Simulation summary

PBE+D3(BJ) predicts that WMoS4 (P-6m2) has a harmonic mean of the directional hole effective masses of 0.674 m_e.